| formula | space group | case | method | result |
|---|---|---|---|---|
| InGaAlAs₃ | Cm | +1% uniaxial strain along [001] | PBEsol | effective mass of electrons 0.04 m_0 |
| Ga7N6As | R3m | - | LDA | formation enthalpy -0.57 eV atom⁻¹ |